First-principles data

HF with trifluoroacetic acid, 120 °C, 5000 Pa by B3LYP-D3(BJ) saddle energies with OrbMol vibrations in Eyring rates (remark: the pressure is the additive's, beside 1,000 Pa of HF) => helper's share of the nitride's rate 1, log10 of the nitride's etch rate in nm/min 0.04, log10 of the selectivity for nitride 8.79